DFT results

* NbMoO$_4$ (I-4m2, #119), (100) surface, d$_{slab}$ = 4.0 Å: PET-OMAD-S (machine-learned potential) surface energy 1.00 J/m²
* ZrCoNiZn (F-43m), (110) surface, 6.3 Å film: MACE-MPA-0 (machine-learned potential) surface energy 1.55 J/m²
* LaIrAl$_3$ (I4mm, #107), (100) surface, d$_{slab}$ = 4.3 Å: DFT-PBEsol surface energy 1.41 J/m²
* Ba$_2$Sc$_2$Sb$_2$P (I4/mmm, #139), (100) surface, d$_{slab}$ = 9.8 Å: r2SCAN+SOC (remark: doubtful: it includes the strain energy of another functional's geometry) surface energy 0.64 J/m²
* Cr$_3$C$_2$ (Cmcm, #63), (110) surface, d$_{slab}$ = 10.7 Å: DFT (LDA) (remark: doubtful: it includes the strain energy of another functional's geometry) surface energy 3.65 J/m²
* Sc$_6$ZnAl$_5$ (Cmmm, #65), (010) surface, d$_{slab}$ = 21.2 Å: DFT (r2SCAN) surface energy 1.39 J/m²
* BeZnS2 (Cm), (010) surface, 3.6 Å film: BEEF-vdW (remark: doubtful: it includes the strain energy of another functional's geometry) surface energy 0.40 J/m²
* Mg$_3$La$_3$AuIn$_2$ (P-62m, #189), (10-10) surface, d$_{slab}$ = 13.3 Å: BLYP (remark: doubtful: it includes the strain energy of another functional's geometry) surface energy 0.80 J/m²
* Mg3In2Ga (Cmmm), (010) surface, 13.6 Å film: DFT (r2SCAN) surface energy 0.65 J/m²
* BaTeO$_4$ (P2$_1$/c, #14), (001) surface, d$_{slab}$ = 13.5 Å: hybrid DFT (HSE06) surface energy 0.48 J/m²
* MgZnGa (P-6m2, #187), (11-20) surface, d$_{slab}$ = 10.8 Å: hybrid DFT (HSE06) (remark: doubtful: it includes the strain energy of another functional's geometry) surface energy 0.78 J/m²
* Ge$_3$C$_2$ (Imm2, #44), (110) surface, d$_{slab}$ = 4.9 Å: SevenNet-0 (machine-learned potential) surface energy 1.11 J/m²
* Rb2TiCl4Br2 (I4/mmm), (100) surface, 10.7 Å film: SevenNet-0+D3(BJ) (machine-learned potential) surface energy 0.18 J/m²
* Ba$_2$SrWO$_6$ (C2/m, #12), (010) surface, d$_{slab}$ = 6.0 Å: r2SCAN+D3(BJ)-ATM surface energy 0.98 J/m²
* YTiGe (I4/mmm), (100) surface, 6.0 Å film: SevenNet-0 (machine-learned potential) surface energy 1.28 J/m²
* CsInBiH (P3m1), (11-20) surface, 7.1 Å film: DFT-PBEsol surface energy 0.34 J/m²
* Y$_3$GeTe$_2$ (P-3m1, #164), (11-20) surface, d$_{slab}$ = 8.5 Å: r2SCAN+SOC (remark: doubtful: it includes the strain energy of another functional's geometry) surface energy 1.07 J/m²
* Ni3Si (Pm-3m), (311) surface, 5.2 Å film: hybrid DFT (HSE06) (remark: doubtful: it includes the strain energy of another functional's geometry) surface energy 2.32 J/m²
* TaMo (I4/mmm, #139), (110) surface, d$_{slab}$ = 8.0 Å: DFT (r2SCAN) surface energy 3.41 J/m²
* TaWN2 (Cmc21), (110) surface, 12.2 Å film: r2SCAN+D3(BJ) surface energy 2.79 J/m²
* K$_2$MgGeS$_4$ (C2, #5), (100) surface, d$_{slab}$ = 7.1 Å: hybrid DFT (HSE06) surface energy 0.13 J/m²
* Ta$_2$NbAsP$_2$ (Amm2, #38), (110) surface, d$_{slab}$ = 9.5 Å: PET-MAD-S 1.6 (machine-learned potential) surface energy 2.74 J/m²
* Pt$_3$Ni$_4$ (Immm, #71), (010) surface, d$_{slab}$ = 8.9 Å: MACE-MPA-0 (machine-learned potential) surface energy 2.19 J/m²
* CaNiCN (P4/nmm, #129), (100) surface, d$_{slab}$ = 5.1 Å: hybrid DFT (HSE06) (remark: doubtful: it includes the strain energy of another functional's geometry) surface energy 1.40 J/m²
* TiNbO4 (I41md), (110) surface, 4.7 Å film: DFT (r2SCAN) surface energy 1.10 J/m²
* TaPt (P4/nmm, #129), (110) surface, d$_{slab}$ = 14.2 Å: SCAN+rVV10 (remark: doubtful: it includes the strain energy of another functional's geometry) surface energy 2.39 J/m²
* Pt$_4$Pd$_5$Zn$_4$ (I4/m, #87), (110) surface, d$_{slab}$ = 6.8 Å: DFT-PBEsol surface energy 1.97 J/m²
* KLuO2 (R-3m), (11-20) surface, 5.0 Å film: DFT (r2SCAN) surface energy 1.46 J/m²
* Te (Pm-3m, #221), (110) surface, d$_{slab}$ = 8.9 Å: WC (remark: doubtful: it includes the strain energy of another functional's geometry) surface energy 0.38 J/m²
* Sc3Ru2IrAl3 (P-62m), (10-10) surface, 17.6 Å film: DFT (LDA) (remark: doubtful: it includes the strain energy of another functional's geometry) surface energy 1.79 J/m²
* CdSe (P4$_2$/mnm, #136), (001) surface, d$_{slab}$ = 10.8 Å: DFT (LDA) (remark: doubtful: it includes the strain energy of another functional's geometry) surface energy 0.42 J/m²
* Nb$_3$Ni$_5$Sb$_5$ (C2, #5), (100) surface, d$_{slab}$ = 4.6 Å: SevenNet-l3i5 (machine-learned potential) surface energy 1.09 J/m²